## MnZn2Te3 (Imm2)
MACE-MPA-0 (machine-learned potential) results
remark: not the ground state; without LO-TO splitting
top optical phonon: 181 cm⁻¹

## HfW2TiSi4 (Pm)
PET-OMat-S (machine-learned potential) results
remark: without LO-TO splitting
top optical phonon: 434 cm⁻¹